Calculated properties

We ran r2SCAN on a complex of substitutional Ca on the Ga site and a Ga vacancy in wurtzite GaN (remark: the host may rearrange around Ca_Ga–v_Ga(0); Ca_Ga–v_Ga can rearrange into a lower defect) and found that its pairing energy (Ca_Ga^- + V_Ga^+ ⇌ (Ca_Ga–V_Ga)^0, positive if bound) is 1.53 eV.
We ran HSE06 on a Ti vacancy in tetragonal TiSnO4 (I4_1md) and found that its (-/4-) level relative to the valence band maximum is 1.40 eV and its (-/4-) level's depth below the conduction band minimum is 2.04 eV.
When substitutional Ta on the Th site in beta-ThCl4 (in the growth that favours it most) is calculated with r2SCAN+rVV10 with HSE06 band edges, the defect formation enthalpy with the Fermi energy at midgap is 1.67 eV.
When a neutral Pb vacancy in β-PbO (Pbcm) (Pb-rich) is calculated with r2SCAN+rVV10, the formation energy is 4.65 eV.
When substitutional Mg on the La site in tetragonal KNaLaNbO5 (P4/nmm) is calculated with r2SCAN with HSE06 band edges (remark: further charges may be stable), the ZPL of the conduction-band-to-defect transition (initial charge state 0) is 3.46 eV, the relaxation energy E_rel (electron capture, initial charge 0) is 1.61 eV, the mean phonon energy ħω for electron capture at q = 0 is 52 meV, the Huang–Rhys factor (lower bound) for electron capture in the 0 charge state is 31.2, the classical electron capture barrier ΔEb (initial charge 0) is 0.53 eV and the luminescence band maximum for radiative capture of an electron by the defect with charge 0 is 1.85 eV.
When a random alloy of In0.867Y0.133N (P63mc) is calculated with r2SCAN, the ΔEf is -0.31 eV/atom.
We ran HSE06 on substitutional Mg on the Ga site in monoclinic Ga2Te3 (Cc) (site 4a at 0 0.09 0) and found that its (0/-) level relative to the valence band maximum is 0.03 eV and its (0/-) level's depth below the conduction band minimum is 1.32 eV.
We ran HSE06 on the (10-11) facet of 21R-SiC (top layer C, then Si, C, Si and C, from the bulk band edges) and found that its ionization energy is 6.21 eV. Experiment gives SiC (cubic, F-43m) an ionisation energy of 7 eV (photoemission threshold).
When substitutional B on the Ge site in monoclinic ordered Ge0.3125Si0.6875 (Cm) (site 2a at 0.53 0 0.61) is calculated with r2SCAN with HSE06 band edges, the (0/-) level relative to the valence band maximum is 0.02 eV and the (0/-) level's depth below the conduction band minimum is 1.03 eV.
We ran r2SCAN on the (110) facet of orthorhombic CrSb2 (Pnnm) (top layer Sb, then Sb and 2 Cr) and found that its surface relaxation Δz of the outer Sb atoms (relative to the slab center, outward positive) is -0.51 Å.
When antisite As on the F sublattice in tetragonal BaMgAsF (P4/nmm) is calculated with r2SCAN with HSE06 band edges (remark: further charges may be stable), the number of unpaired electrons in the +2 charge state is 0.00, the number of unpaired electrons in the +1 charge state is 1, the number of unpaired electrons in the 0 charge state is 0.00 and the number of unpaired electrons in the -2 charge state is 0.00.
When the (100) facet of monoclinic Pr(SO4)Cl (P2_1/c) (top layer half a plane of O, then SO) is calculated with r2SCAN, the surface formation energy is 0.42 J/m².